Computed values

Q: What does LDA on r²SCAN+rVV10 geometries give for a free-standing (001) film of 6 cation layers cut from polar orthorhombic (Pca21) HfO2 (polar axis c, 1×2 cell, with 2 × (OH⁻ added on the positive face and H⁺ added on the negative face), doped with 2 Sm for Hf and 1 O vacancy per 52 Å² cell, dopants in the middle layers) (remark: not checked against measurements; the doped film is only metastable; sensitive to the arrangement of H; its sign can depend on which middle layer the dopants took)?
A: The change in E_vac(positive polar face) − E_vac(negative polar face) due to doping is -1.39 eV.

Q: What does r²SCAN on r²SCAN+rVV10 geometries give for a Pca2_1 HfO2 (001) slab in vacuum (6 cation layers) ([001] polar axis, 1×2 in-plane cell, 2 × (OH⁻ added to the positive side, H⁺ to the negative side), 1 × Hf→Ba substitution and 1 × O vacancy in each 52 Å² cell, dopants at mid-thickness) (remark: not checked against measurements; the doped film is only metastable; includes a lasting rearrangement of the host; sensitive to the arrangement of H; its sign can depend on which middle layer the dopants took)?
A: The change in E_vac(positive polar face) − E_vac(negative polar face) due to doping is -0.48 eV.

Task: estimate the LDA on r²SCAN+rVV10 geometries result for a Pca2_1 ZrO2 (001) slab in vacuum (6 cation layers) (polar axis along c, 1×2 supercell (53 Å²) with 2 OH⁻ adsorbed on the positive surface and 2 H⁺ on the negative, 1 Ge substituting for Zr in the positive surface's outermost cation layer) (remark: not checked against measurements; sensitive to the arrangement of H).
Answer: change in E_vac(positive polar face) − E_vac(negative polar face) due to doping -0.09 eV

Q: What does r²SCAN on r²SCAN+rVV10 geometries give for a Pca2_1 HfO2 (001) slab in vacuum (6 cation layers) (P ∥ c, 1×2 supercell of area 52 Å², 2 OH⁻/H⁺ adsorbate pairs on the +/− polar faces, 1 Mg on Hf sites plus 1 V_O, dopants in the first cation layer at the − face) (remark: not checked against measurements; sensitive to the arrangement of H)?
A: The change in E_vac(positive polar face) − E_vac(negative polar face) due to doping is -0.11 eV.

Q: What does LDA on r²SCAN+rVV10 geometries give for a Pca2_1 ZrO2 (001) slab in vacuum (6 cation layers) (polar axis along c, 1×2 supercell (53 Å²) with 2 OH⁻ adsorbed on the positive surface and 2 H⁺ on the negative, 1 Ti substituting for Zr in the positive surface's outermost cation layer) (remark: not checked against measurements; sensitive to the arrangement of H)?
A: The change in E_vac(positive polar face) − E_vac(negative polar face) due to doping is -0.08 eV.

Q: What does r²SCAN on r²SCAN+rVV10 geometries give for a Pca2_1 Hf0.5Zr0.5O2 (100) slab in vacuum (6 cation layers) (polar axis c, Hf and Zr in alternate planes, 1×2 cell, bare, doped with 2 N for O and 1 O vacancy per 51 Å² cell, dopants in the middle layers) (remark: not checked against measurements; the doped film is only metastable; its sign can depend on which middle layer the dopants took)?
A: The Δ(ΔE_vac) on doping (higher minus lower vacuum-level face of the undoped film) is -0.21 eV.

Task: estimate the r²SCAN+rVV10 result for a Pca2_1 HfO2 (001) slab in vacuum (6 cation layers) (polar axis c, 1×2 cell, with 2 × (OH⁻ added on the positive face and H⁺ added on the negative face), doped with 1 Al for Hf and 1 F for O per 52 Å² cell, dopants in the outermost cation layer at the polarization's negative face) (remark: not checked against measurements; sensitive to the arrangement of H).
Answer: change in E_vac(positive polar face) − E_vac(negative polar face) due to doping -1.07 eV

Task: estimate the r²SCAN+rVV10 result for a Pca2_1 Hf0.5Zr0.5O2 (001) slab in vacuum (6 cation layers) (polar axis c, Hf and Zr in alternate planes, 1×2 cell, with 2 × (OH⁻ added on the positive face and H⁺ added on the negative face), doped with 1 Sr for Hf and 1 O vacancy per 53 Å² cell, dopants in the outermost cation layer at the polarization's negative face) (remark: not checked against measurements; sensitive to the arrangement of H).
Answer: change in E_vac(positive polar face) − E_vac(negative polar face) due to doping -0.75 eV

Q: What does r²SCAN on r²SCAN+rVV10 geometries give for a Pca2_1 HfO2 (001) slab in vacuum (6 cation layers) ([001] polar axis, 1×2 in-plane cell, 2 × (OH⁻ added to the positive side, H⁺ to the negative side), 2 × Hf→Sc substitution and 1 × O vacancy in each 52 Å² cell, dopants at mid-thickness) (remark: not checked against measurements; sensitive to the arrangement of H; its sign can depend on which middle layer the dopants took)?
A: The change in E_vac(positive polar face) − E_vac(negative polar face) due to doping is -1.46 eV.

Q: What does LDA on r²SCAN+rVV10 geometries give for a Pca2_1 ZrO2 (001) slab in vacuum (6 cation layers) (polar axis c, 1×2 cell, with 2 × (OH⁻ added on the positive face and H⁺ added on the negative face), doped with 1 Al for Zr and 1 interstitial H per 53 Å² cell, dopants in the outermost cation layer at the polarization's positive face) (remark: not checked against measurements; sensitive to the arrangement of H)?
A: The change in E_vac(positive polar face) − E_vac(negative polar face) due to doping is -0.26 eV.

Task: estimate the r²SCAN+rVV10 result for a Pca2_1 Hf0.5Zr0.5O2 (001) slab in vacuum (6 cation layers) (polar axis c, Hf and Zr in alternate planes, 1×2 cell, with 2 × (OH⁻ added on the positive face and H⁺ added on the negative face), doped with 1 La for Hf and 1 interstitial H per 53 Å² cell, dopants in the outermost cation layer at the polarization's negative face) (remark: not checked against measurements; sensitive to the arrangement of H).
Answer: change in E_vac(positive polar face) − E_vac(negative polar face) due to doping 0.49 eV

Task: estimate the r²SCAN+rVV10 result for a Pca2_1 ZrO2 (001) slab in vacuum (6 cation layers) (P ∥ c, 1×2 supercell of area 53 Å², 2 OH⁻/H⁺ adsorbate pairs on the +/− polar faces, 1 Sr on Zr sites plus 1 V_O, dopants in the first cation layer at the − face) (remark: not checked against measurements; sensitive to the arrangement of H).
Answer: change in E_vac(positive polar face) − E_vac(negative polar face) due to doping -0.76 eV

Task: estimate the LDA on r²SCAN+rVV10 geometries result for a Pca2_1 ZrO2 (001) slab in vacuum (6 cation layers) (polar axis along c, 1×2 supercell (53 Å²) with 2 OH⁻ adsorbed on the positive surface and 2 H⁺ on the negative, 1 Si substituting for Zr in the positive surface's outermost cation layer) (remark: not checked against measurements; sensitive to the arrangement of H).
Answer: change in E_vac(positive polar face) − E_vac(negative polar face) due to doping -0.05 eV

Q: What does r²SCAN on r²SCAN+rVV10 geometries give for a Pca2_1 Hf0.5Zr0.5O2 (100) slab in vacuum (6 cation layers) (polar axis c, Hf and Zr in alternate planes, 1×2 cell, bare, doped with 1 Si for Hf per 51 Å² cell, dopants in the middle layers) (remark: not checked against measurements; includes the doped film's leaving its phase; its sign can depend on which middle layer the dopants took)?
A: The Δ(ΔE_vac) on doping (higher minus lower vacuum-level face of the undoped film) is -0.04 eV.

Task: estimate the PBEsol on r²SCAN+rVV10 geometries result for a Pca2_1 HfO2 (001) slab in vacuum (6 cation layers) (P ∥ c, 1×2 supercell of area 52 Å², 2 OH⁻/H⁺ adsorbate pairs on the +/− polar faces, 2 Nd on Hf sites plus 1 V_O, dopants in the first cation layer at the − face) (remark: not checked against measurements; sensitive to the arrangement of H).
Answer: change in E_vac(positive polar face) − E_vac(negative polar face) due to doping 0.29 eV

Q: What does PBEsol on r²SCAN+rVV10 geometries give for a free-standing (001) film of 6 cation layers cut from polar orthorhombic (Pca21) HfO2 (polar axis c, 1×2 cell, with 2 × (OH⁻ added on the positive face and H⁺ added on the negative face), doped with 1 Si for Hf per 52 Å² cell, dopants in the middle layers) (remark: not checked against measurements; sensitive to the arrangement of H; its sign can depend on which middle layer the dopants took)?
A: The change in E_vac(positive polar face) − E_vac(negative polar face) due to doping is 0.95 eV.